With r²SCAN+U, we obtain for monoclinic LaTi3O6 (P2_1/c) (remark: the magnetic order is undecided) a largest site-resolved magnetic moment of 0.66 μB and an E(lowest non-FM order) − E(FM) of -23 meV per magnetic atom. Calculations on tetragonal Pt2CoGa (I4/mmm) with r2SCAN meta-GGA yield a largest site-resolved magnetic moment of 2.04 μB, a μ_0M_s of 0.46 T, an abs(P(EF)) of 6 % and an E(lowest non-FM order) − E(FM) of 95 meV per magnetic atom. Calculations on rhombohedral Ni6MoO9 (R-3) with r²SCAN+U yield a largest site-resolved magnetic moment of 1.66 μB, a μ_0M_s of 0.00 T and an E(lowest non-FM order) − E(FM) of -55 meV per magnetic atom. Calculations on V12Si5O24 (C2) with r²SCAN+U yield a largest site-resolved magnetic moment of 2.13 μB, a μ_0M_s of 0.00 T and an E(lowest non-FM order) − E(FM) of -237 meV per magnetic atom. Calculations on hexagonal NiMnS2 (P6_3mc) with r²SCAN+rVV10 yield a largest site-resolved magnetic moment of 4.15 μB, a μ_0M_s of 0.57 T and an E(lowest non-FM order) − E(FM) of 51 meV per magnetic atom. Calculations on La2Co2S5 (Pbam) with r²SCAN+rVV10 yield a largest site-resolved magnetic moment of 2.18 μB, a μ_0M_s of 0.00 T and an E(lowest non-FM order) − E(FM) of -183 meV per magnetic atom. Calculations on hexagonal Ti2Mn3Si (P6_3/mmc) with r2SCAN meta-GGA (remark: the magnetic order is undecided) yield a largest site-resolved magnetic moment of 2.35 μB, a μ_0M_s of 0.17 T and an abs(P(EF)) of 19 %. Calculations on tetragonal TiGeMoO6 (P-42_1m) with r²SCAN+U (remark: the magnetic order is undecided) yield a largest site-resolved magnetic moment of 1.25 μB, a μ_0M_s of 0.25 T, an abs(P(EF)) of 100 % and an E(lowest non-FM order) − E(FM) of 0.0 meV per magnetic atom.